DFT results

Sb interstitial in a-La2O3, charge -1, mean over cells' lowest sites by r2SCAN (remark: a learned potential made the glass) -> Bader charge of Sb -0.59 e, net spin moment 0.0 μB
WS2 monolayer on a polar α-In2Se3 monolayer, √7×√7 on 2×2 cells, rotated by 19°, the polar layer strained to fit, the polar layer's dipole towards WS2, which lies on its fourfold side by optB86b-vdW (remark: not checked against measurements) -> electrostatic potential step (vacuum above minus below) 1.113 V
beryllium-doped Si3Ge (P-4m2) containing 7.5×10²⁰ cm⁻³ of substitutional Be_Ge (6.25% of that sublattice), ordered alloy, periodic array of neutral dopants, at the undoped r2SCAN lattice, no spin-orbit coupling by TASK on r²SCAN geometries (remark: the same calculation in HSE06 missed its lab check) -> calculated change in the band gap on doping (between the host-like band edges) -0.080 eV
reaction cyclo[CH2CH2CH2CHCHCH]* → chd* + H* on Si/Ti-terminated C54-TiSi2(131) (axes a < b < c), chd: 1,3-cyclohexadiene by rev-vdW-DF2 (remark: not checked against measurements) -> reaction energy (each species adsorbed separately) 0.09 eV
cubic indium monophosphide (space group F-43m), substitutional Cr impurity at the In site, neutral, 3 unpaired electrons, 1e20 defects/cm³ by r²SCAN + T-matrix and Boltzmann transport (remark: this method missed its lab check; leaves out scattering by the defect's spin or reorientation; rough, as its electronic state depends on the k-points) -> lattice thermal conductivity at 300 K (free paths limited by boundaries to 20 nm) 3.37 W/(m K), lattice thermal conductivity at 300 K (free paths limited by boundaries to 100 nm) 6.17 W/(m K), lattice thermal conductivity at 300 K (free paths limited by boundaries to 1000 nm) 8.69 W/(m K)
bare m-HfO2(001) surface, surface Hf atom (bonded to 6 O, and to O of the adsorbate; 1.2 Å below the adsorbate-free surface's top heavy atom) beside intact adsorbed CO2, coverage 0.95 per nm² by r²SCAN ΔSCF on r²SCAN+rVV10 geometries (remark: its lab check passed, but had no case like this; the surface is metastable, as it has a lower form; its calibration, in a metal, may not carry over; less sure for a transition metal in a compound) -> core-level Hf 4f7/2 binding energy (from the vacuum level of the adsorbate-free surface, calibrated to one measured line) 22.44 eV
sphalerite zinc telluride, complex formed by a substitutional Al impurity at the Zn site and a substitutional P impurity at the Te site, charge 0, C3v symmetry, local vibrational mode: the 4th highest of 6 found about its light atoms, shared by the defect's Al and P by r2SCAN (remark: the defect has a further local mode, which wasn't calculated; further local modes may be missing) -> share of the mode's kinetic energy (on the defect's P) 0.28, share of the mode's kinetic energy (on the defect's Al) 0.27, share of the mode's kinetic energy (on a Zn 2.36 Å from the defect's P, the highest in share of 3 such) 0.12, share of the mode's kinetic energy (on a Zn 2.36 Å from the defect's P, the 2nd highest in share of 3 such) 0.12, share of the mode's kinetic energy (on a Zn 2.36 Å from the defect's P, the 3rd highest in share of 3 such) 0.12, angle of the motion from a ⟨111⟩ direction (for the defect's P) 0 degrees
β-Si3N4(0001) with 6.0 NH2 and 6.0 NH per nm², C atom (in a molecule with no bond to the surface; bonded to 3 H and N; one of 6 alike) of intact adsorbed ZrCp(NMe2)3, coverage 0.67 per nm² by r²SCAN ΔSCF on r²SCAN+rVV10 geometries (remark: not checked against measurements) -> core-level C 1s binding-energy shift (relative to C bonded to 3 H and N in gaseous ZrCp(NMe2)3) -1.01 eV, initial-state part of the C 1s shift (relative to C bonded to 3 H and N in gaseous ZrCp(NMe2)3) -0.05 eV, final-state (screening) part of the C 1s shift (relative to C bonded to 3 H and N in gaseous ZrCp(NMe2)3) -0.96 eV
the reaction N2O* → NO* + N* on Mo(110) precovered with 1.7 C6H6 per nm², 1.75 nm² cell by rev-vdW-DF2 (remark: this method missed its lab check on clean surfaces' barriers; an adsorbed state may be short-lived; it may split as it lands; the barrier may be too high, as the path starts above the reactants' lowest state; the layer rearranges into a higher form than its reference, and a lower one may exist; a lower path, on which other bonds change too, may exist) -> activation barrier from the adsorbed reactant 0.77 eV
α-quartz silicon(IV) oxide (space group P3221), complex formed by a substitutional P impurity at the Si site and a substitutional Sn impurity at the Si site, net spin 0 μB at charge +1 and 1 μB at charge 0 by HISS (remark: this method missed its lab check) -> transition level above valence band (+1/0) 5.75 eV, transition level below conduction band (+1/0) 3.22 eV
hydroxylated bixbyite Y2O3(111), with 3.1 bridging OH per nm², C atom (in C2H3O2; bonded to 3 H and C) of reacted acetic acid (split into C2H3O2 (on Y) and H (on O)), coverage 0.52 per nm² by PBEsol ΔSCF on r²SCAN+rVV10 geometries (remark: not checked against measurements; other products may be lower) -> core-level C 1s binding-energy shift (relative to C bonded to 3 H and C in gaseous AcOH) -1.66 eV
Mg interstitial in a-ZrB2, relaxed from the largest voids, mean over sites by r2SCAN (remark: a learned potential made the glass) -> Bader charge of Mg (at rest) 1.54 e, Bader volume of Mg (at rest) 5.2 Å³, magnetic moment of Mg (at rest) 0 μB, distance from Mg to its nearest atom (at rest) 2.27 Å
the transition state of the gas-phase ligand exchange Si(CH3)2(OCH3)2 + Al(CH3)3 → Si(CH3)3(OCH3) + Al(CH3O)(CH3)2, singlet path by ωB97X-D3(BJ) -> magnitude of the imaginary frequency 161 cm-1, total Hirshfeld charge on the first reactant's atoms 0.00 e
single Ti adatom on a free-standing pristine 1T-TiS2 monolayer, at the transition state for passing through by r²SCAN+rVV10 (remark: the spin state depends on the k-mesh) -> Hirshfeld moment of Ti 0.68 μB, net spin moment 1 μB
Mg on the Si site at the coincidence interface between tetragonal WSi2(110) and Ti-terminated TiN(111), most stable site, one solute atom per 0.71 nm², matched at 4:9 surface cells, rotated by 0.2°, TiN strained by 1.2% and 0.4% by r2SCAN (remark: an idealized interface, with no sites tried inside the TiN) -> Voronoi volume of the Mg solute 14.9 Å³
non-crystalline In–Ga–Zn oxide with [In]:[Ga]:[Zn] = 1:3:6, In atom (bonded to 5 O; 3.56 Å from the defect) at interstitial H (charge +1; as a hydroxyl; nearest metals Zn at 2.5 Å, Zn at 2.5 Å, Zn at 2.6 Å, Ga at 3.1 Å and In at 3.6 Å) by r2SCAN (remark: not checked against measurements; a learned potential made the glass; includes a lasting rearrangement of the glass; without the cell's charged background, about 0.2 eV higher per unit of positive charge; with the core hole its sign may differ) -> initial-state In 1s binding-energy shift (relative to its element's mean in the defect-free film) -0.19 eV, initial-state In 1s binding-energy shift (relative to the same atom without the defect) 0.04 eV